First-principles data

Calculations on CrB-type calcium monosilicide with DFT (PBE) yield a calculated Eg of 0.00 eV.
With DFT (PBEsol), we obtain for In2ScGaO6 [R3] a calculated Eg of 2.41 eV.
With HSE06@PBE, we obtain for the (11-20) face of Cd2SSe [P3m1, No. 156] (film thickness 6.4 Å) a calculated Eg of 2.63 eV.
With PBE0@PBE, we obtain for Ag2ZnSnO4 [C2/m, No. 12] a calculated Eg of 2.14 eV.
With WC, we obtain for a thin (010)-oriented layer of TiRe (thickness ≈ 9 Å, indexed as {110} in the underlying cubic cell) a calculated Eg of 0.00 eV.
With DFT-LDA, we obtain for TaSiC2 [P3m1, No. 156] a calculated Eg of 0.00 eV.
In the lab, bulk CdTe (F-43m) shows a band gap of 1.5 eV (bulk). Calculations on the (110) surface of zinc-blende CdTe [F-43m] (6.9 Å film) with GLLB-SC yield a calculated Eg of 2.66 eV.
With HSE06 hybrid DFT, we obtain for V2MoO8 [P2, No. 3] a calculated Eg of 2.04 eV.
Calculations on Be4Te3Se [P-43m, No. 215] with GW (G0W0@PBE) yield a calculated Eg of 2.71 eV.
With HSE06 hybrid DFT, we obtain for the (100) face of In2Al3P5 [Imm2, No. 44] (film thickness 8.0 Å) a calculated Eg of 2.18 eV.
With PBEsol+D3(BJ), we obtain for the (11-20) face of CdZnTe2 [R3m, No. 160] (film thickness 4.5 Å) a calculated Eg of 2.08 eV.
Calculations on a (001) film of Fe3Ni2 (about 13 Å thick ({100} on the underlying tetragonal axes), with Pt for the outermost Ni) with DFT (PBE) yield a calculated Eg of 0.00 eV.